Computed values

Within r2SCAN, Hf9W4Se (space group P63/mmc, #194) is found to have a width of the hyperbolic energy window of 0.00 eV, a CIE 1976 a,b chroma of 5, a L* of 78.1, a redness (a*) of -1, a yellowness (b*) of 5 and a minimum plasma energy over polarizations of 2.03 eV. Within r2SCAN, Y2Bi2O (space group C2/m, #12) is found to have a width of the hyperbolic energy window of 0.16 eV, a CIE 1976 a,b chroma of 2, a L* of 70.2, a redness (a*) of -2, a yellowness (b*) of 0.0 and a minimum plasma energy over polarizations of 1.08 eV. Within r2SCAN, Sc3SnN (space group Pm-3m, #221) is found to have a width of the hyperbolic energy window of 0.00 eV, a CIE 1976 a,b chroma of 3, a L* of 64.6, a redness (a*) of 3, a yellowness (b*) of -1 and a minimum plasma energy over polarizations of 3.71 eV. AuZn2 (space group I4/mmm, #139) was studied in r2SCAN, where its width of the hyperbolic energy window equals 0.00 eV, its CIE 1976 a,b chroma equals 12, its L* equals 86, its redness (a*) equals 11, its yellowness (b*) equals 4 and its minimum plasma energy over polarizations equals 8.45 eV. Within r2SCAN, BaAgIn2Sn (space group I4mm) is found to have a width of the hyperbolic energy window of 0.41 eV, a CIE 1976 a,b chroma of 6, a L* of 81, a redness (a*) of 4, a yellowness (b*) of -4 and a minimum plasma energy over polarizations of 1.72 eV. Within r2SCAN, Sr2PtZn3 (space group Fmmm) is found to have a width of the hyperbolic energy window of 0.00 eV, a CIE 1976 a,b chroma of 11, a L* of 83, a redness (a*) of -5, a yellowness (b*) of 9 and a minimum plasma energy over polarizations of 3.37 eV. PrPdGeSi (space group Cmcm, #63) was studied in r2SCAN, where its width of the hyperbolic energy window equals 0.00 eV, its CIE 1976 a,b chroma equals 2, its L* equals 77, its redness (a*) equals 0.00, its yellowness (b*) equals 2 and its minimum plasma energy over polarizations equals 3.46 eV. Lu11Sn10 (space group I4/mmm, #139) was studied in r2SCAN, where its width of the hyperbolic energy window equals 0.00 eV, its CIE 1976 a,b chroma equals 1, its L* equals 77, its redness (a*) equals -1, its yellowness (b*) equals 1 and its minimum plasma energy over polarizations equals 1.52 eV. La2BiN (space group P4/nmm, #129) was studied in r2SCAN, where its width of the hyperbolic energy window equals 0.00 eV, its CIE 1976 a,b chroma equals 1, its L* equals 67, its redness (a*) equals -1, its yellowness (b*) equals -1 and its flat-surface solar absorptance equals 64 %. MnCu8 (space group I4/mmm, #139) was studied in r2SCAN, where its width of the hyperbolic energy window equals 0.00 eV, its CIE 1976 a,b chroma equals 4, its L* equals 84, its redness (a*) equals 0.00, its yellowness (b*) equals 4 and its minimum plasma energy over polarizations equals 5.46 eV. Within r2SCAN, In2Ta3S6 (space group P-62m, #189) is found to have a width of the hyperbolic energy window of 0.00 eV, a CIE 1976 a,b chroma of 9, a L* of 67.1, a redness (a*) of 1, a yellowness (b*) of -9 and a minimum plasma energy over polarizations of 1.22 eV. B2 ScAl (space group Pm-3m, #221) was studied in r²SCAN+rVV10, where its width of the hyperbolic energy window equals 0.00 eV, its CIE 1976 a,b chroma equals 5, its L* equals 82, its redness (a*) equals -1, its yellowness (b*) equals 4 and its minimum plasma energy over polarizations equals 3.67 eV. Within r²SCAN+rVV10, HfNbSn (space group I4/mmm, #139) is found to have a width of the hyperbolic energy window of 0.00 eV, a CIE 1976 a,b chroma of 4, a L* of 78, a redness (a*) of -1, a yellowness (b*) of 4 and a minimum plasma energy over polarizations of 3.61 eV. Within r2SCAN, Zr5CuBi3 (space group P63/mcm, #193) is found to have a width of the hyperbolic energy window of 0.00 eV, a CIE 1976 a,b chroma of 5, a L* of 75.5, a redness (a*) of 0.00, a yellowness (b*) of 5 and a minimum plasma energy over polarizations of 2.11 eV. Within r2SCAN, Er3Cu4Ge4 (space group Immm) is found to have a width of the hyperbolic energy window of 0.00 eV, a CIE 1976 a,b chroma of 4, a L* of 73, a redness (a*) of 4, a yellowness (b*) of -1 and a minimum plasma energy over polarizations of 2.59 eV. Zr2Zn (space group I4/mmm, #139) was studied in r2SCAN, where its width of the hyperbolic energy window equals 0.00 eV, its CIE 1976 a,b chroma equals 1, its L* equals 79, its redness (a*) equals 1, its yellowness (b*) equals -1 and its minimum plasma energy over polarizations equals 3.45 eV.